* Ag3 Au1 S2 (No. 15), neutral silver monovacancy (12-fold site), 24-site supercell, all Δμ = 0 relative to the elemental phases: HSE06 (remark: doubtful: it includes the strain energy of another functional's geometry) formation energy 0.84 eV
* Ag2 Be1 Se3 Si1 Te1 (No. 1): r2SCAN formation energy -0.40 eV per atom
* V3Cr5 (Cmmm), Nb substituting for V (site 1 of 2), 1 in 12: HSE06 substitution energy 0.74 eV
* Al1 C1 Mo1 Nb1 (No. 186): PBEsol density of states within about 0.4 eV of the Fermi level 0.453 states/eV per atom
* SrFeSn3 (Fmm2): LDA density of states within about 0.4 eV of the Fermi level 0.727 states/eV per atom, spin polarisation near the Fermi level -28.33 %, largest spin moment on one atom 1.053 μB
* Ba2 Co1 Cu2 O2 S2 (No. 139), neutral helium interstitial, 36-atom host supercell: r2SCAN+rVV10 density of states within about 0.4 eV of the Fermi level 0.109 states/eV per atom, largest spin moment on one atom 2.368 μB
* Al6 As5 P1 (No. 21), antimony replacing arsenic (site 1 of 3), 1/10 substitution: r2SCAN+rVV10 substitution energy 1.02 eV
* Br1 Cl1 K6 O2 (No. 65), neutral lithium interstitial, 30-atom host supercell: vdW-DF-cx calculated widest gap near the Fermi level 0.975 eV, calculated gap between filled and empty levels 0.000 eV
* As4 Cs1 K1 Na10 (No. 12): PBEsol+D3(BJ) (remark: doubtful: it includes the strain energy of another functional's geometry) energy of mixing from CsNa5As2 and KNa5As2 in the Immm structure 3.004 meV/atom
* HfSe3 (hafnium triselenide) (No. 11), chromium replacing hafnium, 1/8 substitution: r2SCAN (remark: doubtful: it includes the strain energy of another functional's geometry) substitution energy 3.52 eV
* t-lanthanum orthoniobate, rhodium replacing niobium, 1/8 substitution: DD-r2SCANH calculated gap between filled and empty levels 3.520 eV
* Al2 Ga2 Mn3 O12 Y1 (No. 12): SevenNet-0 (machine-learned potential) (remark: not the ground state) shear modulus (Hill average) 95.17 GPa, Young's modulus (Hill average) 243.0 GPa, highest zone-centre vibration of the computed cell 612.3 cm⁻¹, energy of mixing from YMn3Al4O12 and YMn3Ga4O12 in the Im-3 structure 1.794 meV/atom, Poisson's ratio (Hill average) 0.277, longitudinal speed of sound in a polycrystal 7.597 km/s
* Ag2SiSe3 (Cmc21), (100) surface, 6.0 Å film: HISS electron affinity 3.43 eV
* Mn12Ge2SnSi (Fm-3): SevenNet-0 (machine-learned potential) transverse speed of sound in a polycrystal 2.386 km/s, elastic Debye temperature 350.5 K
* NbRu5 (Cmmm): PET-OMat-S (machine-learned potential) (remark: without LO-TO splitting) highest zone-center phonon frequency 222 cm⁻¹
* HfZr4N (P-1), (110) surface, 11.1 Å film: PBEsol work function 3.59 eV